Simulation summary

Q: What does HSE06 hybrid DFT give for AlLaO6P2 in No. 166 (at 10 GPa) (remark: doubtful)?
A: The hole mass (harmonic mean over directions) is 1.636 m_e.

Q: What does DFT-LDA give for MgCdS2 in P3m1?
A: The hole mass (harmonic mean over directions) is 0.501 m_e.

Task: estimate the SCC-DFTB+LJ (tight binding) result for C22H12S4 in No. 2 (at 1 GPa) (remark: doubtful).
Answer: hole mass (harmonic mean over directions) 3.968 m_e

Task: estimate the vdW-DF2 result for C2O4Pb in No. 15.
Answer: hole mass (harmonic mean over directions) 1.696 m_e